Calculated properties

[Boltzmann equation in r²SCAN] α-CsSb (space group P212121), temperature: 300: r2SCAN direction-averaged lattice thermal conductivity κL at 300 K = 0.25 W m⁻¹ K⁻¹, r2SCAN BTE phonon thermal conductivity κph in the direction of poorest heat conduction at 300 K = 0.19 W m⁻¹ K⁻¹, r2SCAN Boltzmann-transport lattice thermal conductivity anisotropy (highest/lowest direction) at 300 K = 1.94, mean fractional phonon linewidth at T = 300 K from r²SCAN Boltzmann transport calculations = 4.60 %, fraction of the phonon thermal conductivity carried by interband tunneling at 300 K (r2SCAN BTE) = 29.00 %
[Boltzmann equation in r²SCAN] wurtzite gallium(III) nitride (space group P6₃mc), temperature: 300: r2SCAN direction-averaged lattice thermal conductivity κL at 300 K = 230.6 W m⁻¹ K⁻¹, r2SCAN BTE phonon thermal conductivity κph in the direction of poorest heat conduction at 300 K = 229.73 W m⁻¹ K⁻¹, r2SCAN Boltzmann-transport lattice thermal conductivity anisotropy (highest/lowest direction) at 300 K = 1.01, mean fractional phonon linewidth at T = 300 K from r²SCAN Boltzmann transport calculations = 0.20 %, fraction of the phonon thermal conductivity carried by interband tunneling at 300 K (r2SCAN BTE) = 0.00 %; vs experiment: thermal conductivity = 2 W/(cm K), or 200 W/(m K) (300 K)
[Boltzmann equation in r²SCAN] rutile stannic oxide, temperature: 300: r2SCAN direction-averaged lattice thermal conductivity κL at 300 K = 46.1 W m⁻¹ K⁻¹, r2SCAN BTE phonon thermal conductivity κph in the direction of poorest heat conduction at 300 K = 39.25 W m⁻¹ K⁻¹, r2SCAN Boltzmann-transport lattice thermal conductivity anisotropy (highest/lowest direction) at 300 K = 1.53, mean fractional phonon linewidth at T = 300 K from r²SCAN Boltzmann transport calculations = 0.70 %, fraction of the phonon thermal conductivity carried by interband tunneling at 300 K (r2SCAN BTE) = 0.00 %; vs experiment: thermal conductivity = 0.311 W/(cm K) (ceramic, 315 K, 98 wt% SnO2, bulk density 6.5 g/cm3)
[Boltzmann equation in r²SCAN] orthorhombic intermetallic Cs₃YBi₂ (space group Ibam), temperature: 300: r2SCAN direction-averaged lattice thermal conductivity κL at 300 K = 0.41 W m⁻¹ K⁻¹, r2SCAN BTE phonon thermal conductivity κph in the direction of poorest heat conduction at 300 K = 0.29 W m⁻¹ K⁻¹, r2SCAN Boltzmann-transport lattice thermal conductivity anisotropy (highest/lowest direction) at 300 K = 2.09, mean fractional phonon linewidth at T = 300 K from r²SCAN Boltzmann transport calculations = 3.78 %, fraction of the phonon thermal conductivity carried by interband tunneling at 300 K (r2SCAN BTE) = 15.90 %